Computed values

At the MACE-MPA-0 (machine-learned potential) level, the point defect V_{Si}^{×} (site 4 of 6) in SnSi6 (space group C2/m, monoclinic) (Sn-rich limit, 42-atom supercell) shows a formation energy of 2.85 eV.
At the rVV10 level, the point defect V_{S}^{×} (site 3 of 3) in ordered GeS0.375Se0.5Te0.125 (space group Pm, monoclinic) (32-site supercell, all Δμ = 0 relative to the elemental phases) shows a formation energy of 2.37 eV.
At the HSE06 hybrid DFT level, the point defect V_{Ta}^{×} in TaCo2Al5 (space group I4/mmm, tetragonal) (40-site supercell, all Δμ = 0 relative to the elemental phases) (remark: doubtful: it includes the strain energy of another functional's geometry) shows a formation energy of 1.59 eV.
According to MACE-MPA-0 (machine-learned potential), the point defect Cu_{i}^{×} in ordered In0.6Ga0.4P (space group Imm2, orthorhombic) (30-site supercell, all Δμ = 0 relative to the elemental phases) has a formation energy of 1.33 eV.